DFT results

According to DFT-r2SCAN, the vanadium manganese silicide V₆MnSi (space group Pm3̄, No. 200) has a Vzz at the V nucleus of -3.59 ×10²¹ V/m², an EFG asymmetry parameter η at the V site of 0.96, an absolute value of the nuclear quadrupole coupling constant of vanadium of 4.51 MHz, a highest zero-field quadrupole resonance frequency of the V nuclei of 0.871 MHz, a Vzz at the Mn nucleus of 0.00 ×10²¹ V/m² and a Vzz at the Si nucleus of 0.00 ×10²¹ V/m². At the DFT-r2SCAN level, IrCoMn₂Ti₂Si₂ (space group P4̄m2, No. 115) shows a Vzz at the Ti nucleus of 1.52 ×10²¹ V/m², an EFG asymmetry parameter η at the Ti site of 0.83, an absolute value of the nuclear quadrupole coupling constant of titanium of 9.10 MHz, a highest zero-field quadrupole resonance frequency of the Ti nuclei of 1.81 MHz, a Vzz at the Co nucleus of -0.45 ×10²¹ V/m² and an EFG asymmetry parameter η at the Co site of 0.00. According to DFT-r2SCAN, the niobium tungsten germanide Nb₄WGe₃ (space group I4/mcm, No. 140) has a Vzz at the Nb nucleus of -2.01 ×10²¹ V/m², an EFG asymmetry parameter η at the Nb site of 0.20, an absolute value of the nuclear quadrupole coupling constant of niobium of 15.6 MHz, a highest zero-field quadrupole resonance frequency of the Nb nuclei of 2.58 MHz, a Vzz at the W nucleus of -22.6 ×10²¹ V/m² and an EFG asymmetry parameter η at the W site of 0.00. At the DFT-r2SCAN level, La2Ru2Zn3 (space group C2/m) shows a Vzz at the La nucleus of 3.49 ×10²¹ V/m², an EFG asymmetry parameter η at the La site of 0.62, an absolute value of the nuclear quadrupole coupling constant of lanthanum of 17.4 MHz, a highest zero-field quadrupole resonance frequency of the La nuclei of 3.57 MHz, a Vzz at the Ru nucleus of 14.7 ×10²¹ V/m² and an EFG asymmetry parameter η at the Ru site of 0.90. According to DFT-r2SCAN, KAcSnO4 (space group I4mm) has a Vzz at the K nucleus of -0.87 ×10²¹ V/m², an EFG asymmetry parameter η at the K site of 0.00, an absolute value of the nuclear quadrupole coupling constant of potassium of 1.27 MHz, a highest zero-field quadrupole resonance frequency of the K nuclei of 0.637 MHz, a Vzz at the Ac nucleus of -28.9 ×10²¹ V/m² and an EFG asymmetry parameter η at the Ac site of 0.00. At the DFT-r2SCAN level, K4Pa3NbO12 (space group Im-3m) shows a Vzz at the Nb nucleus of 0.00 ×10²¹ V/m². According to DFT-r2SCAN, intermetallic BaIrIn₃ (space group Pnma, No. 62) has a Vzz at the Ba nucleus of 9.30 ×10²¹ V/m², an EFG asymmetry parameter η at the Ba site of 0.16, an absolute value of the nuclear quadrupole coupling constant of barium of 53.1 MHz and a highest zero-field quadrupole resonance frequency of the Ba nuclei of 26.6 MHz. At the DFT-r2SCAN level, Ba2SrPd9 (space group R-3m) shows a Vzz at the Ba nucleus of -0.04 ×10²¹ V/m², an EFG asymmetry parameter η at the Ba site of 0.00, an absolute value of the nuclear quadrupole coupling constant of barium of 0.229 MHz, a highest zero-field quadrupole resonance frequency of the Ba nuclei of 0.114 MHz, a Vzz at the Sr nucleus of 7.56 ×10²¹ V/m² and an EFG asymmetry parameter η at the Sr site of 0.00. At the DFT-r2SCAN level, Ta2V2Mo3 (space group C2/m) shows a Vzz at the Ta nucleus of -0.98 ×10²¹ V/m², an EFG asymmetry parameter η at the Ta site of 0.05, an absolute value of the nuclear quadrupole coupling constant of tantalum of 75.4 MHz, a highest zero-field quadrupole resonance frequency of the Ta nuclei of 16.2 MHz, a Vzz at the V nucleus of -0.33 ×10²¹ V/m² and an EFG asymmetry parameter η at the V site of 0.49. At the r2SCAN+rVV10 level, Sc3SeI4Cl3 (space group P3m1) shows a Vzz at the Cl nucleus of -6.84 ×10²¹ V/m², an EFG asymmetry parameter η at the Cl site of 0.37, an absolute value of the nuclear quadrupole coupling constant of chlorine of 13.5 MHz and a highest zero-field quadrupole resonance frequency of the Cl nuclei of 6.90 MHz. At the DFT-r2SCAN level, intermetallic Mo₂RuAl (space group Immm, No. 71) shows a Vzz at the Mo nucleus of 1.30 ×10²¹ V/m², an EFG asymmetry parameter η at the Mo site of 0.55, an absolute value of the nuclear quadrupole coupling constant of molybdenum of 0.691 MHz, a highest zero-field quadrupole resonance frequency of the Mo nuclei of 0.197 MHz, a Vzz at the Ru nucleus of -6.62 ×10²¹ V/m² and an EFG asymmetry parameter η at the Ru site of 0.77. At the DFT-r2SCAN level, intermetallic Nb₃Fe₈Ga (space group R3m, No. 160) shows a Vzz at the Ga nucleus of -0.35 ×10²¹ V/m², an EFG asymmetry parameter η at the Ga site of 0.00, an absolute value of the nuclear quadrupole coupling constant of gallium of 1.43 MHz and a highest zero-field quadrupole resonance frequency of the Ga nuclei of 0.715 MHz. According to r2SCAN+rVV10, C₁₄H₂₁BrO₃ (space group P2₁, No. 4) has a Vzz at the Br nucleus of 68.2 ×10²¹ V/m², an EFG asymmetry parameter η at the Br site of 0.09, an absolute value of the nuclear quadrupole coupling constant of bromine of 509 MHz and a highest zero-field quadrupole resonance frequency of the Br nuclei of 255 MHz. According to DFT-r2SCAN, the yttrium iridium silicide Y₃Ir₂Si₂ (space group Cmcm, No. 63) has a Vzz at the Si nucleus of -2.62 ×10²¹ V/m² and an EFG asymmetry parameter η at the Si site of 0.48. According to DFT-r2SCAN, BaLaSi4N7 (space group P63mc) has a Vzz at the Ba nucleus of 0.20 ×10²¹ V/m², an EFG asymmetry parameter η at the Ba site of 0.00, an absolute value of the nuclear quadrupole coupling constant of barium of 1.14 MHz, a highest zero-field quadrupole resonance frequency of the Ba nuclei of 0.572 MHz, a Vzz at the La nucleus of -4.71 ×10²¹ V/m² and an EFG asymmetry parameter η at the La site of 0.00. At the DFT-r2SCAN level, the platinum arsenide Pt₃As₂ (space group Ibam, No. 72) shows a Vzz at the As nucleus of 9.71 ×10²¹ V/m², an EFG asymmetry parameter η at the As site of 0.45, an absolute value of the nuclear quadrupole coupling constant of arsenic of 73.0 MHz and a highest zero-field quadrupole resonance frequency of the As nuclei of 37.7 MHz. At the r2SCAN+U level, NiMgGe₂O₆ (space group C2/c, No. 15) shows a Vzz at the Mg nucleus of -1.79 ×10²¹ V/m², an EFG asymmetry parameter η at the Mg site of 0.14, an absolute value of the nuclear quadrupole coupling constant of magnesium of 8.60 MHz, a highest zero-field quadrupole resonance frequency of the Mg nuclei of 2.57 MHz, a Vzz at the Ni nucleus of -0.31 ×10²¹ V/m² and an EFG asymmetry parameter η at the Ni site of 0.67. At the r2SCAN+rVV10 level, the calcium europium iodide CaEuI₄ (space group P2/m, No. 10) shows a Vzz at the Ca nucleus of 0.30 ×10²¹ V/m², an EFG asymmetry parameter η at the Ca site of 0.07, an absolute value of the nuclear quadrupole coupling constant of calcium of 0.294 MHz, a highest zero-field quadrupole resonance frequency of the Ca nuclei of 0.063 MHz, a Vzz at the Eu nucleus of 2.04 ×10²¹ V/m² and an EFG asymmetry parameter η at the Eu site of 0.72. At the DFT-r2SCAN level, intermetallic Ni₃Pt₁₂Al (space group P4/mmm, No. 123) shows a Vzz at the Al nucleus of -0.22 ×10²¹ V/m², an EFG asymmetry parameter η at the Al site of 0.00, an absolute value of the nuclear quadrupole coupling constant of aluminum of 0.773 MHz and a highest zero-field quadrupole resonance frequency of the Al nuclei of 0.232 MHz. At the DFT-r2SCAN level, Ca5AgSn4 (space group P4/mmm) shows a Vzz at the Ag nucleus of 6.13 ×10²¹ V/m² and an EFG asymmetry parameter η at the Ag site of 0.00. At the r2SCAN+rVV10 level, Sc2S3 (space group P-3m1) shows a Vzz at the Sc nucleus of 1.57 ×10²¹ V/m², an EFG asymmetry parameter η at the Sc site of 0.00, an absolute value of the nuclear quadrupole coupling constant of scandium of 8.38 MHz and a highest zero-field quadrupole resonance frequency of the Sc nuclei of 1.80 MHz. According to r2SCAN+U, the radium tungsten fluoride RaWF₆ (space group C2/m, No. 12) has a Vzz at the Ra nucleus of -15.1 ×10²¹ V/m², an EFG asymmetry parameter η at the Ra site of 0.85, a Vzz at the W nucleus of -25.9 ×10²¹ V/m² and an EFG asymmetry parameter η at the W site of 0.27. According to DFT-r2SCAN, the scandium cobalt silicide ScCo₄Si₂ (space group P4₂/mnm, No. 136) has a Vzz at the Sc nucleus of 1.61 ×10²¹ V/m², an EFG asymmetry parameter η at the Sc site of 0.09, an absolute value of the nuclear quadrupole coupling constant of scandium of 8.55 MHz, a highest zero-field quadrupole resonance frequency of the Sc nuclei of 1.83 MHz, a Vzz at the Co nucleus of 1.45 ×10²¹ V/m² and an EFG asymmetry parameter η at the Co site of 0.32. According to DFT-r2SCAN, Sr2MgPt4Zn3 (space group P-4m2) has a Vzz at the Sr nucleus of 0.76 ×10²¹ V/m², an EFG asymmetry parameter η at the Sr site of 0.12, an absolute value of the nuclear quadrupole coupling constant of strontium of 5.60 MHz, a highest zero-field quadrupole resonance frequency of the Sr nuclei of 0.932 MHz, a Vzz at the Mg nucleus of 0.45 ×10²¹ V/m² and an EFG asymmetry parameter η at the Mg site of 0.00.